compound & symmetry & theory & a-axis lattice constant [Å] & cell length b [Å] & unit-cell parameter c [Å] & density [g/cc] & mean nearest-neighbour distance [Å] & shortest interatomic contact [Å] \\
\hline
PdTiSi$_{2}$ & Pmn2$_{1}$, no. 31 & PBE & 3.916 & 5.865 & 5.083 & 5.987 & 2.549 & 2.527 \\